Calculated properties

## trigonal Pb₅CdSeTe₅ (P3m1, No. 156), -2.4% biaxial strain in the (0001) plane, other dimensions held
DFT (PBEsol) results
remark: doubtful: the gap is so narrow that the bands may be inverted
hole mass (harmonic mean over directions): 0.171 m_e

## 8H-ZnS (P63mc), +1.2% biaxial strain in the (11-20) plane
DFT-LDA results
hole mass (harmonic mean over directions): 0.410 m_e
experiment: unstrained ZnS (phase not stated): hole mass 0.58 m_e

## cubic silver tetracyanoborate (P4̄3m, No. 215), at 6 GPa
WC results
remark: doubtful
hole mass (harmonic mean over directions): 2.954 m_e

## monoclinic Cu₂CdSiSe₃Te (Cm, No. 8)
PBEsol+U results
hole mass (harmonic mean over directions): 0.255 m_e

## trigonal FrLi₃S₂ (P3̄m1, No. 164)
r2SCAN meta-GGA results
hole mass (harmonic mean over directions): 2.766 m_e

## Nb2SbO7F (Cmmm), -1.5% biaxial strain in the (001) plane
mBJ results
hole mass (harmonic mean over directions): 2.702 m_e

## trigonal LaHfSbO₆ (P312, No. 149)
DFT-LDA results
remark: doubtful
hole mass (harmonic mean over directions): 7.702 m_e

## K2CdTiO4 (I-4), +1.12% shear strain between [001] and [110]
r2SCAN meta-GGA results
remark: doubtful
hole mass (harmonic mean over directions): 6.223 m_e

## KGaTe2 (Cccm)
TASK results
hole mass (harmonic mean over directions): 1.048 m_e

## hexagonal ordered NaSe₀.₅S₀.₅ (P6₃mc, No. 186), +1.6% biaxial strain in the (10-10) plane, other dimensions held
GLLB-SC results
hole mass (harmonic mean over directions): 1.121 m_e

## Li6TaBiO8 (Fmm2), -3% uniaxial strain along [010], other dimensions held
HSE06 hybrid DFT results
remark: doubtful
hole mass (harmonic mean over directions): 2.757 m_e

## monoclinic Ba₃MoO₆ (C2/m, No. 12), +4.5% shear strain between [100] and [010]
DFT (PBEsol) results
hole mass (harmonic mean over directions): 1.809 m_e
energy relative to the unstrained cell: 0.856 meV/atom
shear stress: 0.416 GPa

## orthorhombic Zn₅CdSiO₈ (Immm, No. 71)
DFT (PBEsol) results
remark: doubtful
hole mass (harmonic mean over directions): 0.795 m_e

## monoclinic ordered Ga₀.₁₂₅Al₀.₈₇₅P₀.₂₅As₀.₇₅ (Pm, No. 6), -2% biaxial strain in the (100) plane
GLLB-SC results
hole mass (harmonic mean over directions): 0.307 m_e

## monoclinic C₁₀H₈BrN₃O₂ (P2₁/m, No. 11), +2% biaxial strain in the (001) plane
vdW-DF-cx results
remark: doubtful: the k-points may have missed a band edge, or a crossing of bands
hole mass (harmonic mean over directions): 6.329 m_e

## C24H16S2 (P21/c)
SCC-DFTB+LJ (tight binding) results
remark: doubtful
hole mass (harmonic mean over directions): 4.870 m_e

## rhombohedral barium hexafluoroplumbate (R3̄, No. 148)
HSE06 hybrid DFT results
remark: doubtful
hole mass (harmonic mean over directions): 2.531 m_e

## 3R-ScCuO₂, +1.5% biaxial strain in the (0001) plane
TPSS results
remark: doubtful
hole mass (harmonic mean over directions): 1.004 m_e

## trigonal LaMnSbO₆ (P312, No. 149), at 3 GPa
r2SCAN meta-GGA results
remark: doubtful
hole mass (harmonic mean over directions): 2.757 m_e

## cubic aluminum nitride (F4̄3m, No. 216), +1.5% shear strain between [110] and [001]
MGGAC results
hole mass (harmonic mean over directions): 0.712 m_e

## triclinic C₅H₆N₂O₅ (P1̄, No. 2), at 1 GPa
rVV10 results
hole mass (harmonic mean over directions): 2.070 m_e

## SiSSe (P21/c)
rMS-RPBEl results
remark: doubtful
hole mass (harmonic mean over directions): 1.752 m_e

## Cs2PbZn2S4 (C2/m), +1.6% biaxial strain in the (001) plane
SCAN results
hole mass (harmonic mean over directions): 1.237 m_e

## hexagonal Na₃Ba₃Sb₂Bi (P6̄2m, No. 189), +1.2% shear strain between [11-20] and [0001]
MVS results
hole mass (harmonic mean over directions): 0.346 m_e

## triclinic copper metavanadate (P1̄, No. 2), +2% uniaxial strain along [001], other dimensions held
HSE06 hybrid DFT results
remark: doubtful
hole mass (harmonic mean over directions): 2.489 m_e

## tetragonal ordered In₀.₂Sc₀.₈N (I4/m, No. 87), -1.5% biaxial strain in the (001) plane
DFT (PBEsol) results
hole mass (harmonic mean over directions): 0.445 m_e
energy relative to the unstrained cell: 7.337 meV/atom
mean in-plane stress, positive in tension: -6.915 GPa

## hexagonal PtSSe (P6₃mc, No. 186)
DFT-LDA results
hole mass (harmonic mean over directions): 1.006 m_e

## C4H12Br4FeAs (F-43m)
mBEEF results
hole mass (harmonic mean over directions): 1.465 m_e
largest spin moment on one atom: 3.864 μB

## Rb3MnCl5 (I4/mcm)
r2SCAN meta-GGA results
remark: doubtful
hole mass (harmonic mean over directions): 3.956 m_e

## β-acetonitrile (methyl cyanide)
rVV10 results
remark: doubtful
hole mass (harmonic mean over directions): 1.755 m_e

## CsNaZnS2 (C2/c), +1.5% uniaxial strain along [100]
DFT (PBEsol) results
hole mass (harmonic mean over directions): 0.790 m_e
energy relative to the unstrained cell: 0.195 meV/atom
uniaxial stress, positive in tension: 0.204 GPa

## triclinic C₁₂H₁₂N₂Te₂ (P1̄, No. 2), at 6 GPa
DFT-LDA results
hole mass (harmonic mean over directions): 0.734 m_e